First-principles data

According to OFR2, tetragonal VCr7 in P4/mmm has a mean atomic volume of 11.3 Å³ per atom. At the DFT (PBEsol) level, monoclinic Na2ScSbSe2S2 in P2/m (remark: doubtful) shows an electron effective mass of 0.70 m0. At the DFT (PBEsol) level, Au5Cu3 in I4mm (at 2 GPa) shows a near-Fermi-level density of states (DOS, window half-width ≈ 0.2 eV) of 0.274 states/eV per atom. According to DFT (PBEsol), trigonal TiRu2MoN4 in P-3m1 (cell parameters taken from CrRu2MoN4) has a near-Fermi-level density of states (DOS, window half-width ≈ 0.2 eV) of 0.728 states/eV per atom. According to DFT (PBEsol), rhombohedral Sr4HgPb2 in R-3m has a shear modulus (VRH average) of 19.12 GPa, a Young's modulus (Voigt–Reuss–Hill average) of 46.81 GPa, a stiffness matrix element C11 of 54.66 GPa, a stiffness matrix element C12 of 15.96 GPa, a stiffness matrix element C13 of 15.14 GPa and a stiffness matrix element C33 of 52.92 GPa. At the HSEsol level, cubic IrSn2 in Fm-3m (ε_biax = -0.8% in the (001) plane) shows a near-Fermi-level density of states (DOS, window half-width ≈ 0.2 eV) of 0.350 states/eV per atom and a mean magnitude of the group velocity on the Fermi surface of 8.856 10⁵ m/s. At the r2SCAN meta-GGA level, orthorhombic PtPdGe2 in Pmn21 (biaxially strained by +1.5% in the (001) plane, cell otherwise fixed) shows a near-Fermi-level density of states (DOS, window half-width ≈ 0.2 eV) of 0.255 states/eV per atom, an energy relative to the unstrained structure of 7.262 meV atom⁻¹ and a mean in-plane stress σ∥ (positive = tensile) of 4.586 GPa. At the r2SCAN+rVV10 level, Ni2CuS6 in C2/m (on the lattice of Ni2CuSe6) shows a near-Fermi-level density of states (DOS, window half-width ≈ 0.2 eV) of 0.375 states/eV per atom.